We ran DFT (r2SCAN) on rhombohedral Li1 Nb1 O6 Te1 (#146) and found that its quadrupole coupling size (Nb) is 3.38 MHz, its highest NQR line (Nb) is 0.564 MHz, its field gradient Vzz (Te) is -1.12 ×10²¹ V/m² and its field gradient's asymmetry (Te) is 0.00.
When orthorhombic Al1 Au6 Pd1 (#38) is calculated with DFT (r2SCAN), the quadrupole coupling size (Al) is 2.23 MHz and the highest NQR line (Al) is 0.596 MHz.